First-principles data

At the optPBE-vdW level, MnInF₆ in No. 166 shows a formation energy from the elements of -2.33 eV atom⁻¹.
At the OFR2 level, Hf₂Ni₃Si₄ in No. 164 shows a formation energy from the elements of -0.42 eV atom⁻¹.
According to WC, Zn2Pb3S3Se2 in R-3m has a formation energy from the elements of -0.48 eV atom⁻¹.
At the PET-OMat-S (machine-learned potential) level, InScTl2Se4 in P2/m shows a formation energy from the elements of -0.87 eV atom⁻¹.
At the DFT (PBEsol) level, Fe5GaAl2 in P4/mmm shows a formation energy from the elements of -0.22 eV atom⁻¹.
According to SevenNet-0 (machine-learned potential), GaAl4B3As8 in Cm has a formation energy from the elements of -0.12 eV atom⁻¹.
According to mBEEF, YSc2ZnN in P4/mmm has a formation energy from the elements of -0.99 eV atom⁻¹.
At the PET-OMat-S (machine-learned potential) level, CoAu3 in Pm-3m (remark: not the ground state) shows a formation energy from the elements of 0.21 eV atom⁻¹.